layer of atomic N on the Si-terminated hexagonal MoSi2(10-11) surface, 5.6 at./nm² of N
functional: RPBE on rescaled rev-vdW-DF2 geometries
remark: the same calculation in rev-vdW-DF2 missed its lab check on pure metals; the layer reconstructs the surface, and other reconstructions may be lower; metastable, as a structure with another adatom moved lies lower
per-N average adsorption energy relative to gaseous NH₃ minus 3/2 gaseous H₂, negative if exothermic: 0.55 eV

a layer of atomic N on the Mo(111) surface, 9.7 N atoms/nm²
functional: r2SCAN+rVV10 on rescaled rev-vdW-DF2 geometries
remark: the same calculation in rev-vdW-DF2 missed its lab check on pure metals; the layer reconstructs the surface, and other reconstructions may be lower
per-N average adsorption energy relative to gaseous NH₃ minus 3/2 gaseous H₂, negative if exothermic: -0.48 eV